Simulation summary

At the PET-MAD-S 1.6 (machine-learned potential) level, TiVGe in P4/nmm shows an elastic constant C11 of 155.6 GPa, an elastic constant C12 of 177.4 GPa, an elastic constant C13 of 75.64 GPa, an elastic constant C33 of 288.3 GPa and an elastic constant C44 of 71.13 GPa.